DFT results

1. PbSnSeTe (space group R3m): GGA-PBE (remark: doubtful: this method may have relaxed the cell to another structure than the given one) lattice constant c 22.47 Å